- a free-standing (111) film of 5 cation layers cut from polar orthorhombic (Pca21) HfO2, polar axis c, with 1 × (3 O replaced by 2 N) on each face per 45 Å² cell: r²SCAN+rVV10 (remark: not checked against measurements) interlayer relaxation between cation layers 1 and 2 relative to the bulk (numbered from the positive polar surface) -1.3 %, interlayer relaxation between cation layers 2 and 3 relative to the bulk (numbered from the positive polar surface) -0.4 %, interlayer relaxation between cation layers 3 and 4 relative to the bulk (numbered from the positive polar surface) 1.2 %, interlayer relaxation between cation layers 4 and 5 relative to the bulk (numbered from the positive polar surface) -2.4 %
- CH$_2$CC* → CHCC* + H* on C49 TiSi$_2$(021) (Si-terminated, a < c < b setting): harmonic transition-state theory on optB88-vdW//rev-vdW-DF2 (remark: the same calculation in rev-vdW-DF2 missed its lab check on barriers) log10(k$_f$/s⁻¹) at 200 °C 4.2, log10(k$_f$/s⁻¹) at 300 °C 5.7, log10(k$_f$/s⁻¹) at 400 °C 6.8, log10 k$_b$ (s⁻¹ per site, unit coverages) at 300 °C 3.5
- ligand-elimination step Mo(CH$_2$CHCH$_2$)* + O* → Mo* + CH$_2$CH(CH$_2$)O* on Mo(321): r²SCAN+rVV10//rev-vdW-DF2 (remark: the same calculation in rev-vdW-DF2 missed its lab check; the saddle is only one stage's, and another may be higher; DFT didn't follow the whole path) energy barrier measured from the isolated adsorbed reactants 2.86 eV
- a-SiO$_2$ with OH coverage of 4.1 nm⁻², C atom (in a molecule with no bond to the surface; bonded to 2 H and 2 C) of intact adsorbed EtCOOH, coverage 0.69 × 10¹⁴ cm⁻²: r²SCAN+rVV10 (remark: one small patch, and a learned potential made the glass; the surface is metastable, as it has a lower form) C-H bond length (min) 1.09 Å, max. C-H bond distance 1.10 Å, minimum C–C bond length 1.50 Å, longest C–C bond 1.52 Å, height h above the top non-H atom of the adsorbate-free slab -1.1 Å